Computed values

The (110) surface of cubic MgAg2La [Fm-3m, cubic] (10.1-Å-thick slab) was studied in PBE, where its density of states within about 0.2 eV of the Fermi level equals 0.790 states/eV per atom.